DFT results

| Crystal | Space group | System | Functional | Remark | Result |
|---|---|---|---|---|---|
| low-density amorphous structure of InGaZnO4 at 4.75 grams per cubic centimetre | - | In atom (bonded to 4 O; to 5 O without the defect; 3.41 Å from the defect) at an O vacancy holding two H (charge +2; as one H on metal and a hydroxyl; the missing O was bonded to 2 In, 1 Ga and 1 Zn; nearest metals Zn at 2.0 Å, Ga at 2.1 Å, In at 2.6 Å, In at 2.7 Å and Ga at 3.3 Å) | r²SCAN | not checked against measurements; a learned potential made the glass; without the cell's charged background, about 0.2 eV higher per unit of positive charge; with the core hole its sign may differ | initial-state In 1s core-level shift (CLS) from the mean In binding energy in the defect-free film 0.30 eV; change in the atom's initial-state In 1s binding energy on introducing the defect 0.74 eV |
| Si-N bond-breaking reaction in wet etching of silicon nitride by aqueous HF plus H3O⁺ (cluster model Si(NH2)(OH)2-NHSiH3) | - | 1 M pre-complexed etchant, +3 explicit H2O, associative route | LC-ωPBE-D3(BJ)/SMD//B3LYP-D4 | this method missed its lab check; the change with temperature is unreliable; probably overstates the barrier, as another protonated group would leave first; rough, as its top isn't a saddle; ωB97M-V's Si-N barriers are far below those from measured etch rates | per-bond log10 TST rate (rate in s⁻¹) for 1 M preassociated etchant at T = 80 °C 9.1 |
| Si(111), with one H on each top Si atom | - | reaction Si-H* + AlMe3 → Si-AlMe2* + CH4 (ligand exchange on a hydrogen-ended surface), 1.15 nm² cell | transition-state theory on r2SCAN+rVV10 | not checked against measurements | base-10 logarithm of the forward reaction rate (s⁻¹ per vacant site) for the gaseous reactant at 1 Torr and 100 °C -8.0; base-10 logarithm of the forward reaction rate (s⁻¹ per vacant site) for the gaseous reactant at 1 Torr and 200 °C -6.3; base-10 logarithm of the forward reaction rate (s⁻¹ per vacant site) for the gaseous reactant at 1 Torr and 300 °C -5.1; base-10 logarithm of the forward reaction rate (s⁻¹ per vacant site) for the gaseous reactant at 1 Torr and 400 °C -4.3; log10 k for the surface reaction of the adsorbed reactant (k in s⁻¹, 100 °C) -1.3; log10 k for the surface reaction of the adsorbed reactant (k in s⁻¹, 200 °C) 1.4 |
| amorphous WO3 with 4.1 OH per nm² (a model of tungsten's native oxide) | - | reaction MoCl5 → MoCl4* + Cl* at a full inhibitor layer of butylphosphonic acid (bound by BuPO3H2 + OH* → PC4H10O3* + H2O; 1.4 per nm²), less one molecule per cell,, 1.46 nm² cell | r2SCAN+rVV10 | not checked against measurements; an unconfirmed saddle; one patch of a glass that a learned potential made | transition-state energy relative to the separated reactants -1.01 eV; ETS − EIS, with the adsorbed state as initial state (IS) 0.01 eV; inhibitor-induced shift in transition-state energy (inhibited minus uninhibited surface, each at its best site) -0.27 eV |
| V_O–2H complex near the interface of a-Al2O3 on a-InGaZn4O7 | - | in the amorphous Al2O3, 0.7 Å away from interface 1 | HSE | one site in one model; includes a wider rearrangement of the stack; not checked against measurements | energy required to remove 2 H as free atoms, with the charge staying at +1 2.48 eV; energy required to remove 2 H as free atoms, with the charge staying at 0 4.67 eV |
| amorphous In-Ga-Zn oxide (In:Ga:Zn = 10:1:1) | - | O atom (bonded to 3 In and 1 Zn; 3.19 Å from the defect) at an O vacancy (charge 0; the missing O was bonded to 3 In; nearest metals In at 2.0 Å, In at 2.1 Å, In at 2.3 Å, In at 2.9 Å and Zn at 3.2 Å) | LAK on r2SCAN geometries | such values missed their lab check; a learned potential made the glass; it may ionize in a larger cell | C_Q (e²qQ/h) of ¹⁷O 1.51 MHz |
| gas-phase dissociative electron attachment e⁻ + TiCl4(NCMe) → TiCl4⁻ + MeCN | - | NCMe: acetonitrile | B2GP-PLYP-D3(BJ)//ωB97X-D3(BJ) | not checked against measurements | Eth (thermochemical, 0 K) -2.23 eV |
| molybdenum | Im-3m, #229 | [-111] step on the (211) surface, unreconstructed, monatomic step, from vicinal (734), terrace width 15.5 Å | LDA on rescaled PBEsol geometries | the same calculation in r2SCAN+rVV10 missed its lab check | ledge formation energy per edge repeat unit 190 meV; step energy per unit length 70.5 meV/Å |
| reaction Ru(C2H5)(Cp)* → Ru(C2H5)* + (Cp)* on Ru(10-15) | - | - | RPBE//rev-vdW-DF2 | this method puts whole depositions too far uphill | energy change of the surface reaction, each species adsorbed on its own -0.43 eV |
| Ga vacancy decorated with 2 H near the a-HfO2/a-InGa3Zn2O8 heterointerface | - | in the amorphous InGa3Zn2O8, 3.0 Å away from interface 1 | r²SCAN | one site in one model; the defect moves or rebonds away from this site; includes a wider rearrangement of the stack; the passivant doesn't stay bonded at the defect; an unsure charge correction; not checked against measurements | energy required to remove 2 H as free atoms, with the charge staying at +2 9.87 eV; energy required to remove 2 H as free atoms, with the charge staying at +1 8.94 eV; total binding energy with respect to 2 isolated H atoms (positive = stable), Fermi level at the a-InGa3Zn2O8 valence band edge 9.87 eV |
| gas-phase ion-pair formation e⁻ + ZnCl2(PMe3) → ZnCl2⁻ + PMe3⁺ + e⁻ | - | - | ωB97M-V//ωB97X-D3(BJ) | not checked against measurements | Eth (thermochemical, 0 K) 7.70 eV |
| tungsten nickel phosphide (WNiP2) | P63/mmc, #194 | structure optimized with r2SCAN | PBEsol + Boltzmann transport with a constant mean free path | not checked against measurements | relative resistivity change in a transverse magnetic field (orbital effect, averaged over three axes, B times mean free path of 100 T nm) 1.1 %; relative resistivity change in a transverse magnetic field (orbital effect, averaged over three axes, B times mean free path of 1000 T nm) 56 %; longitudinal orbital MR ratio [ρ(B) − ρ(0)]/ρ(0) at Bℓ = 100 T nm, three-axis mean 0.52 %; longitudinal orbital MR ratio [ρ(B) − ρ(0)]/ρ(0) at Bℓ = 1000 T nm, three-axis mean 14 % |
| two-atom system of uncharged As and W in free space | - | lowest-lying state found, unrestricted orbitals | scalar-relativistic r2SCAN | - | number of excess majority-spin electrons at a distance of 0.35 Å 1; number of excess majority-spin electrons at a distance of 0.4 Å 1; number of excess majority-spin electrons at a distance of 0.45 Å 1; number of excess majority-spin electrons at a distance of 0.5 Å 1; number of excess majority-spin electrons at a distance of 0.6 Å 1; number of excess majority-spin electrons at a distance of 0.7 Å 1 |
| alpha-quartz silica | P3221, #154 | Te_O, lowest formation energy configuration for each q | DD-r2SCAN | not checked against measurements | ε(+1/0) − Ev 4.54 eV; rate of change with pressure of ET − EV for the (+1/0) level 100 meV/GPa; ∂(E_CBM − ε(+1/0))/∂P 29 meV/GPa |
| gas-phase dissociative ionization e⁻ + Bi(OMe)3 → Bi(OMe)2 + OCH3⁺ (rearranged) + 2 e⁻ | - | - | r2SCAN-D4//ωB97X-D3(BJ) | not checked against measurements | Eth (thermochemical, 0 K) 10.05 eV |
| the gas-phase ion-pair formation e⁻ + PO(OH) → PO⁺ + OH⁻ + e⁻ | - | - | PBE0-D3(BJ)//ωB97X-D3(BJ) | not checked against measurements | Eth (thermochemical, 0 K) 11.68 eV |
| anatase TiO2 with 1 La for Ti and 1 interstitial Li in 8 formula units | - | lowest arrangement found, stress-free, space group P1, the ideal anatase cell's axes a ≤ b | PBEsol on r2SCAN+rVV10 geometries | this method missed its lab check | ε∞ along a 5.87; ion-clamped dielectric constant along b 5.82; cc component of the high-frequency dielectric tensor ε∞ 5.49 |
| gallium arsenide | - | Sn diffusing interstitially, path: the lowest for long-range travel, charge +2 | r²SCAN | - | activation barrier for hopping 1.25 eV |
| surface-hydroxylated m-HfO2(-111) (2.3 OH_t and 2.3 OH_br per nm²) | - | surface Hf atom (bonded to 6 O, and to O of the adsorbate; 1.6 Å below the adsorbate-free surface's top heavy atom) beside the adsorbed product of the step O-Hf(MeCp)2(OMe)* + H2O → O-Hf(MeCp)2(OH)* + MeOH (earlier: Hf(MeCp)2Me(OMe) binds at O-H and loses Me as CH4), at a coverage of 0.76/nm² | r2SCAN ΔSCF on r2SCAN+rVV10 geometries | its lab check passed, but had no case like this; the product may have lower forms; less sure for a transition metal in a compound | ΔBE(Hf 4f7/2) vs. the substrate peak 0.15 eV; Hf 4f7/2 core-level shift excluding final-state screening, relative to the same line of the substrate 0.06 eV; Hf 4f7/2 XPS shift due to final-state effects, measured from the substrate's own peak 0.09 eV |
| Al2O3 on Al0.25Ga0.75N(0001) | - | O atom (bonded to 3 Al at 1.82 to 1.91 Å; 5.2 Å from the defect's centre; 1.4 Å into the amorphous Al2O3 from the interface at the N face (000-1) of Al0.25Ga0.75N) at an O vacancy (charge +2; 2.9 Å into the amorphous Al2O3 from the interface at the N face (000-1) of Al0.25Ga0.75N) in a stack | r2SCAN ΔSCF on HSE06 geometries | atoms' shifts narrowly missed their lab check; one small model of the interface; the glass has partly ordered; includes a wider rearrangement of the stack; atoms move off their sites | core-level shift (CLS) of O 1s from its mean binding energy inside the pristine (defect-free) amorphous Al2O3 1.56 eV |
| an isolated pair of neutral P and Kr atoms | - | lowest electronic state found, positive if the Kr end is positive | scalar-relativistic r2SCAN | - | permanent dipole moment (PDM) at R = 0.5 Å 0.26 D; permanent dipole moment (PDM) at R = 0.6 Å 2.83 D; permanent dipole moment (PDM) at R = 0.7 Å 3.16 D; permanent dipole moment (PDM) at R = 0.8 Å 3.43 D; permanent dipole moment (PDM) at R = 0.9 Å 3.20 D; permanent dipole moment (PDM) at R = 1 Å 3.08 D |
| gas-phase reaction WCl3(NMe2)3 → WCl2(NMe2)3 + Cl | - | - | PBE0-D3(BJ) | - | W-Cl internuclear distance to the outgoing ligand in the undissociated reactant 2.390 Å; cumulative Wiberg-Mayer bond order of the leaving ligand to the remaining fragment 0.66; relaxed force constant of the breaking bond 152 N/m; Bader fragment charge of the leaving ligand before dissociation -0.62 e; ΔE_elec for dissociation into unrelaxed fragments 375 kJ/mol |
| titanium nitride | Fm-3m, #225 | Zn in solid solution, rich limits from the elemental reference phases or the onset of spontaneous vacancy formation, neglecting secondary compound phases | r²SCAN | this method missed its lab check | equilibrium Ea for N-vacancy-assisted diffusion from the ground-state site, Ti-rich 4.18 eV; equilibrium activation energy Q for diffusion via N vacancies in the N-rich limit, measured from its lowest-energy site 10.83 eV |
| aluminum nitride | - | V_N, charge 0, spin 1/2, about Cs symmetry, nucleus: Al with 3 N at 1.88 to 1.90 Å, with the most spin | HSE | the isotropic part lacks core polarization | principal ²⁷Al hyperfine coupling of smallest magnitude 179 MHz; aluminum-27 A-tensor principal value ranked second by magnitude 182 MHz; aluminum-27 A-tensor principal value with the largest magnitude 226 MHz |